DFT-r2SCAN gives C4 Mo3 Nb3 (space group P4mm) (-1.6% (001) biaxial strain) an atomic volume of 12.0 Å3/atom. DFT-r2SCAN predicts that Al5 Ga1 N6 (space group Pm) (remark: doubtful) has an average electron effective mass of 0.38 m_0.